When ordered Sn₁.₅Ge₀.₅Pb₅ [R3m] is calculated with r2SCAN, the volumetric mass density is 7.583 g/cc, the average nearest-neighbor distance is 2.904 Å, the unit cell dimension a is 4.788 Å, the lattice parameter c is 82.73 Å and the mean distance d_avg of the 4 nearest atoms from the Pb site is 2.958 Å.
When FeNi₉Zn₂ [P4/mmm] is calculated with MGGAC, the calculated band gap Eg is 0.0 eV.
We ran HLE17 on Mg₂Ge₂S₃Se [C2/m] and found that its calculated band gap Eg is 1.4 eV.
When cubic double perovskite strontium aluminum tantalate ([110] axis strained uniaxially by +1%) is calculated with HSE06, the calculated band gap Eg is 4.7 eV.